Simulation summary

AlRu<sub>2</sub>Sc in Fm-3m | LDA | incompressibility: 196 GPa
Al5NAs4 in R3m | r²SCAN | lowest optical phonon frequency at Γ (imaginary shown as negative): 43.37 cm-1
Gd2Mn2Si5Ge in Amm2 | PBEsol | computed bandgap: 0.00 eV
InLa<sub>2</sub>O<sub>6</sub>Sc in R-3 | SCAN | computed E<sub>g</sub>^dir: 5.054 eV